First-principles data

Al2 Ba1 Ga3 Zn2 in Cm / r²SCAN+SOC (remark: doubtful: it includes the strain energy of another functional's geometry) / ΔH$_{mix}$ relative to BaZn$_{2}$Al$_{5}$ (Immm) and BaZn$_{2}$Ga$_{5}$ (Immm): -4.814 meV per atom